Computed values

Calculations on the Pt(Si)–Te(Si) center in c-Si (total spin moment of 0 μB in the +2 charge state and 1 μB in the +1 charge state) with HSE06 (remark: such values missed their lab check) yield a relaxation energy in charge state +2, from the equilibrium geometry of charge state +1 of 0.14 eV, a Huang–Rhys factor on the q = +2 potential energy surface, starting from the q = +1 structure of 7.9, an accepting-mode phonon energy ħΩ for charge state +2, along the +2/+1 configuration coordinate of 17 meV, a relaxation energy in charge state +1, from the equilibrium geometry of charge state +2 of 0.13 eV, a Huang–Rhys factor on the q = +1 potential energy surface, starting from the q = +2 structure of 7.9 and an accepting-mode phonon energy ħΩ for charge state +1, along the +2/+1 configuration coordinate of 17 meV. Calculations on tetragonal (P42/nmc) Hf0.25Zr0.75O2:Y with Y at a cation-site fraction of 6.25% and compensating V_O at an O-site fraction of 1.56% (fully relaxed, single Zr23Hf7Y2O63 SQS) with r²SCAN+rVV10 yield an effective coordination number of yttrium of 7.7, an average bond length lav of Y of 2.313 Å, an effective coordination number of zirconium of 6.8, an average bond length lav of Zr of 2.159 Å, an effective coordination number of hafnium of 6.6 and an average bond length lav of Hf of 2.140 Å.